Crystal; Space group; System; Method; Remark; Result
Sc2RuFe; P4/mmm; -; PET-OMat-S (machine-learned potential); -; ΔH_f -0.26 eV atom⁻¹
cubic double perovskite strontium aluminum niobate; -; under uniaxial strain of +0.8% in the [110] direction; DD-PBE0; -; calculated VBM–CBM gap 5.11 eV
ordered Sr0.5Ca1.5Zn; P4mm; -; r2SCAN; -; lowest q = 0 optical phonon frequency ν_opt (minus sign if imaginary) 45.95 1/cm
Cd2Hg3Te5; R3m; -; SevenNet-l3i5 (machine-learned potential); -; bulk elastic modulus 34 GPa
Au3InSnBi; R3; -; PET-OMAD-S (machine-learned potential); -; lowest q = 0 optical phonon frequency ν_opt (minus sign if imaginary) 31.99 1/cm
Mg4SnGeO8; P3m1; -; r2SCAN; -; cell volume per atom 11.5 Å³/atom
Au4AgIn; C2/m; -; r²SCAN+SOC; -; ΔH_f -0.11 eV atom⁻¹
CdInGaSe2Te2; C2; -; PET-MAD-S 1.6 (machine-learned potential); -; ΔH_f -0.62 eV atom⁻¹
Mg2Sc2Ir4B; I4/mmm; -; r²SCAN+SOC; -; ΔH_f -0.73 eV atom⁻¹
LaHgHfSb3; P21/m; -; PBEsol; -; ΔH_f -0.61 eV atom⁻¹
RuCu2Ag; P3m1; -; LDA; -; "average DOS within approximately ±0.2 eV of the Fermi level 0.828 states/eV per atom; Fermi-surface average of v_F 4.191 10⁵ m/s"
Ba4Cd2Bi3As; Cm; -; PBE0; -; cell volume per atom 38.3 Å³/atom
SrCd5; P6/mmm; -; PBEsol; -; cell volume per atom 24.5 Å³/atom
Sb2S3; R-3m; -; rVV10; without LO-TO splitting; ω_max(Γ) 272 1/cm
Cs2Rb2OAt2; I4/mmm; -; HSE06; -; bulk elastic modulus 10 GPa
MgCu2SiOTe3; Cm; -; PBEsol; -; ΔH_f -0.54 eV atom⁻¹